DFT results

- C18H20O2 [P-1]: r2SCAN+rVV10 volume 8.4 Å³/atom
- C14H10MnN6O4 [No. 9]: r2SCAN+rVV10 hole mass (at 17° from a) 49 m_e
- ZrAuZn2 [No. 63]: r2SCAN meta-GGA plasma frequency 3.92 eV, rms Fermi velocity 4.63 ×10⁵ m/s, resistivity times mean free path 16.1 ×10⁻¹⁶ Ω m², lowest plasma frequency 3.29 eV, highest plasma frequency 4.45 eV, resistivity times mean free path along best axis 13.3 ×10⁻¹⁶ Ω m²
- Mg4Au3Ga [No. 123]: r2SCAN meta-GGA colour CIELAB (L*) 95, colour CIELAB (a*) -2, colour CIELAB (b*) 4, colour CIELAB (C*) 4
- Ag2RuO4 [No. 12]: r2SCAN meta-GGA elastic constant (C11) 163 GPa, elastic constant (C12) 75.1 GPa, elastic constant (C13) 107 GPa, elastic constant (C22) 210 GPa, elastic constant (C23) 85.1 GPa, elastic constant (C33) 207 GPa
- GdCd4O(BO3)3 [Cm]: r2SCAN meta-GGA formation energy -2.23 eV/atom
- LiPbInCl6 [No. 163]: r2SCAN+rVV10 field gradient Vzz (Li) 0.00 ×10²¹ V/m², field gradient Vzz (Pb) -1.56 ×10²¹ V/m², field gradient's asymmetry (Pb) 0.00, field gradient Vzz (In) 0.37 ×10²¹ V/m², field gradient's asymmetry (In) 0.00, quadrupole coupling size (In) 6.91 MHz
- Gd3Mg3CuIn2 [No. 189]: r2SCAN meta-GGA states at the Fermi level 0.47 per eV per atom